- La2ScZrAs4 in P2/m, neutral Sc vacancy, 32-atom cell: GGA-PBEsol density of states within about 0.4 eV of the Fermi energy 0.294 states/eV per atom